Calculated properties

1. m-zirconium(IV) oxide, Nb at the Zr position complexed with C at the O position, charge 0, spin 1/2, on the O site with 4 Zr at a mean 2.21 Å, about C1 symmetry, nucleus: Zr with 6 O at 2.04 to 2.32 Å and 1 C at 2.27 Å, 2.27 Å from the atom with the most spin: HSE06 (remark: hardly checked against measurements for such a metal; this charge is never the stable one; the isotropic part is numerically unsure by about 3 MHz; the isotropic part lacks core polarization) smallest-magnitude principal value of the ⁹¹Zr hyperfine tensor -18.6 MHz, zirconium-91 principal hyperfine coupling (intermediate in magnitude) -21.1 MHz, ⁹¹Zr principal hyperfine coupling constant of largest magnitude -35.9 MHz